Calculated properties

When a surface Al atom (bonded to F and 4 O, and to F of the adsorbate; 1.8 Å below the adsorbate-free surface's top heavy atom) beside intact adsorbed MoF6 on a-Al2O3 (7.2 F/nm²) (at a coverage of 0.90/nm²) is calculated with PBEsol ΔSCF on r2SCAN+rVV10 geometries (remark: its lab check passed, but had no case like this; one small patch, and a learned potential made the glass; the surface is metastable, as it has a lower form; at best metastable, as a reacted form is lower), the Al 2p3/2 CLS relative to the substrate component is 0.76 eV.